Li7Ti11O24 (C2/m), Vac_O^0 by DFT-r2SCAN => change in total supercell magnetisation on introducing a vacancy 0.72 μ_B
ordered Mg0.75Zn0.25S (P-43m), Vac_S by the study of a defect (r2SCAN, against HSE06's band edges) => ΔH_f of the defect at E_F = E_VBM + E_g/2 in its most favorable growth limit 2.33 eV